[HSE06 on r2SCAN geometries] amorphous In-Ga-Zn oxide (In:Ga:Zn = 2:1:3), O atom (bonded to 4 In and 1 Zn; to 3 In and 1 Zn without the defect; 3.46 Å from the defect) at an O vacancy holding one H (charge -1; as H on metal; the missing O was bonded to 2 In and 2 Zn; nearest metals In at 1.4 Å, In at 2.3 Å, Zn at 2.4 Å, Zn at 3.1 Å and Zn at 3.1 Å) (remark: such values missed their lab check; a learned potential made the glass; it may ionize in a larger cell; metals trap two of the electrons, and in HSE06 such forms are almost never as stable as charge +1): ¹⁷O quadrupole coupling C_Q (eQV_zz/h) = 2.22 MHz
[r2SCAN meta-GGA] amorphous In-Zn oxide (In:Zn = 2:1), O atom (bonded to 3 In and 1 Zn; to 2 In and 1 Zn without the defect; 2.72 Å from the defect) at interstitial H (charge -1; as H on metal; nearest metals Zn at 1.6 Å, Zn at 1.7 Å, In at 2.9 Å, In at 3.3 Å and Zn at 3.6 Å) (remark: such values missed their lab check; a learned potential made the glass; usually not the lowest form at this charge; includes a lasting rearrangement of the glass): ¹⁷O quadrupole coupling C_Q (eQV_zz/h) = -3.27 MHz, EFG asymmetry parameter η = 0.47
[LAK on r2SCAN geometries] amorphous indium-zinc oxide (5:1 In:Zn), O atom (bonded to 2 In and 2 Zn at 1.97 to 2.34 Å), undefected host, quenched structure no. 4 (remark: such values missed their lab check; a learned potential made the glass): ¹⁷O quadrupole coupling C_Q (eQV_zz/h) = 2.15 MHz
[r2SCAN with semicore states] amorphous indium-gallium oxide (3:1 In:Ga), O atom (bonded to 3 In at 2.02 to 2.09 Å), undefected host, quenched structure no. 7 (remark: such values missed their lab check; a learned potential made the glass): ¹⁷O quadrupole coupling C_Q (eQV_zz/h) = 5.49 MHz
[LAK on r2SCAN geometries] amorphous In-Ga-Zn oxide (In:Ga:Zn = 2:3:1), O atom (bonded to 2 In and 1 Ga at 1.92 to 2.04 Å), defect-free, quenched sample 8 (remark: such values missed their lab check; a learned potential made the glass): ¹⁷O quadrupole coupling C_Q (eQV_zz/h) = 4.67 MHz
[r2SCAN meta-GGA] amorphous gallium-zinc oxide (1:5 Ga:Zn), O atom (bonded to 1 Ga and 3 Zn; 3.74 Å from the defect) at an O vacancy (charge 0; the missing O was bonded to 2 Ga and 1 Zn; nearest metals Ga at 1.5 Å, Ga at 1.5 Å, Zn at 2.1 Å, Zn at 3.0 Å and Zn at 3.4 Å) (remark: such values missed their lab check; a learned potential made the glass; the sign means little, as η is near 1): ¹⁷O quadrupole coupling C_Q (eQV_zz/h) = -2.32 MHz, EFG asymmetry parameter η = 1
[r2SCAN with semicore states] non-crystalline In–Ga–Zn oxide with [In]:[Ga]:[Zn] = 3:2:1, O atom (bonded to 2 In and 1 Ga at 1.82 to 2.05 Å), undefected host, quenched structure no. 8 (remark: such values missed their lab check; a learned potential made the glass): ¹⁷O quadrupole coupling C_Q (eQV_zz/h) = 4.50 MHz
[HSE06 on r2SCAN geometries] amorphous indium-zinc oxide (1:2 In:Zn), O atom (bonded to 1 In and 3 Zn; 2.59 Å from the defect) at an O vacancy with one H 4.2 Å away (charge -1; as H on metal; the missing O was bonded to 2 In and 2 Zn; the metals nearest to the vacant site are In at 1.6 Å, Zn at 2.0 Å, Zn at 2.5 Å, In at 3.1 Å and Zn at 3.3 Å) (remark: such values missed their lab check; a learned potential made the glass; it may ionize in a larger cell; metals trap two of the electrons, and in HSE06 such forms are almost never as stable as charge +1; the sign means little, as η is near 1): ¹⁷O quadrupole coupling C_Q (eQV_zz/h) = -2.60 MHz
[r2SCAN meta-GGA] amorphous indium-gallium oxide (1:5 In:Ga), O atom (bonded to 1 In and 2 Ga; 3.53 Å from the defect) at an O vacancy (charge 0; the missing O was bonded to 1 In and 2 Ga; nearest metals Ga at 1.5 Å, In at 1.8 Å, Ga at 2.3 Å, Ga at 3.2 Å and Ga at 3.4 Å) (remark: such values missed their lab check; a learned potential made the glass): ¹⁷O quadrupole coupling C_Q (eQV_zz/h) = 5.65 MHz, EFG asymmetry parameter η = 0.49
[HSE06 on r2SCAN geometries] amorphous indium-zinc oxide (1:3 In:Zn), O atom (bonded to 1 In and 3 Zn; 3.67 Å from the defect) at an O vacancy (charge +2; the missing O was bonded to 1 In and 3 Zn; nearest metals Zn at 2.3 Å, In at 2.3 Å, Zn at 2.6 Å, Zn at 2.7 Å and Zn at 2.7 Å) (remark: such values missed their lab check; a learned potential made the glass): ¹⁷O quadrupole coupling C_Q (eQV_zz/h) = 4.22 MHz
[LAK on r2SCAN geometries] non-crystalline In–Ga–Zn oxide with [In]:[Ga]:[Zn] = 1:2:1, O atom (bonded to 2 Ga and 1 Zn; 2.48 Å from the defect) at an O vacancy holding two H (charge 0; as two H on metals; the missing O was bonded to 2 In, 1 Ga and 1 Zn; nearest metals Zn at 2.1 Å, In at 2.2 Å, Ga at 2.3 Å, In at 2.4 Å and In at 3.3 Å) (remark: such values missed their lab check; a learned potential made the glass): ¹⁷O quadrupole coupling C_Q (eQV_zz/h) = 3.79 MHz
[r2SCAN meta-GGA] amorphous indium-gallium oxide (2:1 In:Ga), O atom (bonded to 2 In and 2 Ga; 2.63 Å from the defect) at an O vacancy (charge +2; the missing O was bonded to 2 In and 1 Ga; nearest metals Ga at 2.0 Å, In at 2.0 Å, In at 2.5 Å, In at 3.4 Å and In at 3.4 Å) (remark: such values missed their lab check; a learned potential made the glass): ¹⁷O quadrupole coupling C_Q (eQV_zz/h) = 1.65 MHz, EFG asymmetry parameter η = 0.78
[LAK on r2SCAN geometries] amorphous indium-gallium oxide (1:1 In:Ga), O atom (bonded to 3 In at 2.03 to 2.10 Å), undefected host, quenched structure no. 5 (remark: such values missed their lab check; a learned potential made the glass): ¹⁷O quadrupole coupling C_Q (eQV_zz/h) = 4.01 MHz
[HSE06 on r2SCAN geometries] non-crystalline In–Ga–Zn oxide with [In]:[Ga]:[Zn] = 4:1:1, O atom (bonded to 3 In; 2.72 Å from the defect) at interstitial H (charge +1; as a hydroxyl; nearest metals In at 2.4 Å, In at 2.6 Å, In at 2.7 Å, Ga at 2.8 Å and Ga at 2.8 Å) (remark: such values missed their lab check; a learned potential made the glass; includes a lasting rearrangement of the glass): ¹⁷O quadrupole coupling C_Q (eQV_zz/h) = 6.06 MHz
[LAK on r2SCAN geometries] amorphous Ga2O3, O atom (bonded to 3 Ga at 1.83 to 1.93 Å), undefected host, quenched structure no. 6 (remark: such values missed their lab check; a learned potential made the glass): ¹⁷O quadrupole coupling C_Q (eQV_zz/h) = 5.26 MHz
[LAK on r2SCAN geometries] amorphous indium-gallium oxide (1:2 In:Ga), O atom (bonded to 2 In and 2 Ga; 2.54 Å from the defect) at interstitial H (charge +1; as a hydroxyl; nearest metals Ga at 2.3 Å, In at 2.7 Å, Ga at 3.1 Å, In at 3.3 Å and Ga at 3.3 Å) (remark: such values missed their lab check; a learned potential made the glass): ¹⁷O quadrupole coupling C_Q (eQV_zz/h) = -1.57 MHz